{"formula": "silicon (100)-(2×1) surface, dimer dangling bonds each saturated by one H", "case": "reaction Si-H* + SiH3(NiPr2) → Si-SiH3* + HNiPr2 (ligand exchange on a hydrogen-ended surface), 1.18 nm² cell", "xc": "r²SCAN+rVV10", "bond distance of the new Si-Si bond in the product state [Å]": 2.34}